Simulation summary

[r²SCAN] SrMg2SbBi (P3m1): heat of formation = -0.8 eV per atom
[MS-PBEl] BaAgI5Br (P1) (remark: doubtful: it includes the strain energy of another functional's geometry): heat of formation = -0.8 eV per atom
[PBEsol] Mg4Hg2Te3S3 (P1): heat of formation = -0.8 eV per atom
[HSE06] CoNi4 (Immm): heat of formation = -0.1 eV per atom
[r²SCAN] Na2CuSiS2Se2 (Fmm2): heat of formation = -0.8 eV per atom
[PBEsol] NaCaLaCl6 (P3): heat of formation = -2.3 eV per atom
[TM] CaSc2In3 (P4/mmm) (remark: doubtful: it includes the strain energy of another functional's geometry): heat of formation = -0.5 eV per atom
[PET-OMAD-S+D3(BJ) (machine-learned potential)] NaCaAlH6 (F-43m): heat of formation = -0.3 eV per atom
[HSE06] CsK2Br3 (I4/mmm) (remark: doubtful: it includes the strain energy of another functional's geometry): heat of formation = -1.9 eV per atom
[HSE06] InGaPSb (Pmm2): heat of formation = -0.2 eV per atom
[PBEsol] OsTlOCl4 (C2/m) (remark: doubtful: it includes the strain energy of another functional's geometry): heat of formation = -0.8 eV per atom
[HSE06] Li3NbSe2Te2 (Cmm2): heat of formation = -1.0 eV per atom
[RPA@r2SCAN] CaNiGeSi2 (I4mm): heat of formation = -0.4 eV per atom
[PBEsol] Rh7Co (Fm-3m) (remark: not the ground state): heat of formation = 0.0 eV per atom
[r²SCAN] La3Au3BiSbPH3 (R3): heat of formation = -0.8 eV per atom
[HSE06] NiPd3In2 (P-3m1): heat of formation = -0.5 eV per atom
[PET-MAD-S 1.6 (machine-learned potential)] HfNbMo2C4 (Cmmm): heat of formation = -0.4 eV per atom
[HSE06] ordered In0.25Al0.75As (I-42m) (remark: doubtful: it includes the strain energy of another functional's geometry): heat of formation = -0.6 eV per atom
[SevenNet-0 (machine-learned potential)] SrGeNb2O8 (C2/m): heat of formation = -2.4 eV per atom
[PBEsol] Cd4STe3 (Amm2): heat of formation = -0.4 eV per atom
[PET-OMAD-S (machine-learned potential)] LiZrRhGe (F-43m): heat of formation = -0.8 eV per atom
[PBEsol] PbHfSe3 (P-1): heat of formation = -0.9 eV per atom
[PBEsol] ZrTi2O (Cmmm): heat of formation = -1.5 eV per atom
[LDA] Mg2ScAl3O8 (R-3m) (remark: doubtful: it includes the strain energy of another functional's geometry): heat of formation = -3.5 eV per atom
[TPSS] SrAlSiN3 (P2_1) (remark: doubtful: it includes the strain energy of another functional's geometry): heat of formation = -1.3 eV per atom
[r2SCAN+SOC] SrPt2Ag3 (P6/mmm): heat of formation = -0.3 eV per atom
[r²SCAN] LaY2HfO (P4/mmm): heat of formation = -1.1 eV per atom
[PBEsol+D3(BJ)] Al3NP2 (P6_3mc) (remark: doubtful: it includes the strain energy of another functional's geometry): heat of formation = -0.6 eV per atom
[AM05] Ba2Sr2Ag4SbAs3 (Cm) (remark: doubtful: it includes the strain energy of another functional's geometry): heat of formation = -0.8 eV per atom
[PBEsol] ordered InAs0.5Sb0.5 (P4/nmm): heat of formation = 0.0 eV per atom
[WC] NiLi3 (P4/mmm): heat of formation = 0.1 eV per atom
[PBEsol] Sr2PtSe (P4/mmm) (remark: doubtful: two programs disagree under PBEsol): heat of formation = -1.2 eV per atom